Calculated properties

DFT (r2SCAN) run on Pd4S [P-421c] finished: total magnetic moment per atom = 0.00 μB/atom
HSE06+D3 run on BiAsTeSe2 [#160] finished: total magnetic moment per atom = 0.00 μB/atom
DFT (r2SCAN) run on Mg2HgZnS4 [#31] finished: total magnetic moment per atom = 0.00 μB/atom
hybrid DFT (HSE06) run on CuInSeS [#9] finished: total magnetic moment per atom = 0.00 μB/atom
r2SCAN+rVV10 run on HfMo2 [#227] finished: total magnetic moment per atom = 0.00 μB/atom
vdW-DF3-opt2 run on Ba2LaPt [#129] finished: total magnetic moment per atom = 0.00 μB/atom
r2SCAN+U run on cubic zirconium vanadate [#205] finished: total magnetic moment per atom = 0.00 μB/atom
r2SCAN+rVV10 run on YNiIn [P-62m] finished: total magnetic moment per atom = 0.00 μB/atom
DFT (r2SCAN) run on Y3MgO [#221] finished: total magnetic moment per atom = 0.00 μB/atom
DFT (r2SCAN) run on SrLaPb6 [P4/mmm] finished: total magnetic moment per atom = 0.00 μB/atom
r2SCAN+rVV10 run on CsLiBrCl [P4/nmm] finished: total magnetic moment per atom = 0.00 μB/atom
hybrid DFT (HSE06) run on CaZn2O3 [#71] finished: total magnetic moment per atom = 0.00 μB/atom
DFT (r2SCAN) run on Zr2MoPd [#225] finished: total magnetic moment per atom = 0.00 μB/atom
DFT (r2SCAN) run on Rb2HgSnSe4 [#121] finished: total magnetic moment per atom = 0.00 μB/atom
HSE06+D3 run on CdZnTeSe [#160] finished: total magnetic moment per atom = 0.00 μB/atom
DFT (r2SCAN) run on Dy4PdGa12 [#229] (remark: 4f moments left out) finished: total magnetic moment per atom = 0.00 μB/atom
DFT (r2SCAN) run on YNi2B2C (yttrium nickel borocarbide) [#139] finished: total magnetic moment per atom = 0.00 μB/atom
DFT (r2SCAN) run on Zr2Nb2C3N [#166] finished: total magnetic moment per atom = 0.00 μB/atom
DFT (r2SCAN) run on IrCuB [#43] finished: total magnetic moment per atom = 0.00 μB/atom
r2SCAN+rVV10 run on Ba2GaPbN [#11] finished: total magnetic moment per atom = 0.00 μB/atom
DFT (r2SCAN) run on RbCu2VS4 [Ama2] finished: total magnetic moment per atom = 0.00 μB/atom
DFT (r2SCAN) run on MgNiSi2 [#63] finished: total magnetic moment per atom = 0.00 μB/atom
DFT (r2SCAN) run on K2MnCr2S6 [C2/m] (remark: the magnetic order is undecided) finished: total magnetic moment per atom = 0.82 μB/atom
DFT (r2SCAN) run on CuZn2AlTe4 [#82] finished: total magnetic moment per atom = 0.00 μB/atom
r2SCAN+rVV10 run on Cs2CuNbTe4 [#70] finished: total magnetic moment per atom = 0.00 μB/atom
hybrid DFT (HSE06) run on AgClF [#14] finished: total magnetic moment per atom = 0.00 μB/atom
r2SCAN+rVV10 run on AuBi3 [R-3m] finished: total magnetic moment per atom = 0.00 μB/atom
DFT (r2SCAN) run on Zr8C3N4 [#12] finished: total magnetic moment per atom = 0.00 μB/atom
DFT (r2SCAN) run on BaMg5Sn2 [#123] finished: total magnetic moment per atom = 0.00 μB/atom
r2SCANh run on Ca3Sn2O7 [#36] finished: total magnetic moment per atom = 0.00 μB/atom
DFT (r2SCAN) run on TiSbO4 [P-1] finished: total magnetic moment per atom = 0.00 μB/atom
DFT (r2SCAN) run on In7Te [Fm-3m] finished: total magnetic moment per atom = 0.00 μB/atom